With r2SCAN on r2SCAN+rVV10 geometries, we obtain for a P atom (bonded to 3 Cl) of intact adsorbed PCl3 on hydroxylated monoclinic HfO2(-111) surface (2.3 terminal OH/nm², 2.3 bridging OH/nm²) (coverage 0.76 per nm²) (remark: at best metastable, as a reacted form is lower) a Q_Bader of P (ground state) of 1.52 e.

Calculations on P on Ta's site in amorphous TaC (mean over sites) with r2SCAN (remark: a learned potential made the glass) yield a P Bader charge of 0.30 e, a P Bader volume of 14.9 Å³, a local magnetic moment of P of 0 μB and a NN distance around P of 1.87 Å.

With r2SCAN, we obtain for an P atom inserted into amorphous Ru72B28 (relaxed from the largest voids, mean over sites) (remark: a learned potential made the glass) a net atomic charge of P from Bader analysis, saddle point of the easiest hop of -0.05 e, a Bader volume of P at the transition state of the easiest hop of 11.6 Å³, a magnetic moment of P at the saddle point of the lowest-barrier hop of 0 μB and a d_NN(P) at the saddle point of the lowest-barrier hop of 2.14 Å.

With r2SCAN, we obtain for migration of the phosphorus interstitial in PtAl2 in Fm-3m (at rest P takes a site of Pt and pushes that atom out, at the highest saddle for diffusion in three dimensions, P next to 4 Al and 3 Pt, host Al displaced off the lattice sites) a net Bader charge of phosphorus of -1.04 e and a V_Bader(P) of 19.5 Å³.